Crystal; Case; Functional; Remark; ¹⁷O C_Q [MHz]
non-crystalline InGaZnO₄; "O atom (bonded to 2 In and 2 Zn; 3.26 Å from the defect) at interstitial H (charge +1; as a hydroxyl; nearest metals Ga at 2.3 Å, Zn at 2.5 Å, Zn at 2.5 Å, In at 2.6 Å and Zn at 2.7 Å)"; LAK on r2SCAN geometries; "such values missed their lab check; a learned potential made the glass"; 3.07